{"compound": "Pd2PtFeMn2", "space_group": "P4mm", "system": "-1.5% [110] uniaxial strain", "method": "r²SCAN", "remark": "not the ground state", "theoretical energy band gap [eV]": 0.00}
{"compound": "AmOCl", "space_group": "P4/nmm", "system": "+2.25% strain along the [110] axis, no transverse cell relaxation", "method": "HSE", "remark": "doubtful", "theoretical energy band gap [eV]": 2.29}
{"compound": "Al4In2N3As3", "space_group": "P3m1", "method": "PET-OMat-S (machine-learned potential)", "elastic constant C44 [GPa]": 29.04, "Hill-averaged Poisson ratio": 0.333, "longitudinal wave velocity of the polycrystalline aggregate [km s⁻¹]": 5.195, "shear sound speed (polycrystalline) [km s⁻¹]": 2.602, "θD from elastic constants [K]": 330.4}
{"compound": "C22H14N2", "space_group": "P21/c", "method": "rVV10", "softest optical mode frequency at q = 0 (negative if unstable) [cm^-1]": 38.42}
{"compound": "scotlandite (PbSO3)", "system": "strained +2.4% in shear between [010] and [100]", "method": "GGA-PBEsol", "CBM effective mass [m_0]": 0.70}
{"compound": "TlUF6", "space_group": "R-3", "method": "SevenNet-0 (machine-learned potential)", "softest optical mode frequency at q = 0 (negative if unstable) [cm^-1]": 24.95}
{"compound": "Ru3Ti5", "space_group": "P4/mmm", "system": "ε_biax = +2.4% in the (100) plane, all other strains zero", "method": "GGA-PBEsol", "electronic density of states near the Fermi level (within about 0.2 eV) [states/eV per atom]": 0.764, "elastic strain energy [meV/atom]": 22.97, "half-trace of the in-plane stress tensor (compression negative) [GPa]": 9.900}
{"compound": "AlNi4Ca4", "space_group": "C2/m", "system": "ε_biax = +1.5% in the (010) plane, all other strains zero", "method": "HSE", "electronic density of states near the Fermi level (within about 0.2 eV) [states/eV per atom]": 0.384, "elastic strain energy [meV/atom]": 3.376, "half-trace of the in-plane stress tensor (compression negative) [GPa]": 1.669}